Computed values

Zr2AlC MAX phase (P63/mmc) was studied in GGA-PBEsol, where its net moment equals 0.0 μB/atom.
Within GGA-PBEsol, AcCuSi3 (I4mm) is found to have a net moment of 0.0 μB/atom.